Calculated properties

Formula & Symmetry & Method & Result \\
\hline
tetragonal ordered Cd$_{0.5}$Zn$_{0.5}$Te & I$\bar{4}$2d & HSE06@PBE & calculated smallest valence-to-conduction band gap at the same k-point 1.517 eV \\
monoclinic MgCdZn$_{4}$O$_{6}$ & P2/m & PBEsol & softest optical mode frequency at q = 0 (negative if unstable) 100.8 cm-1 \\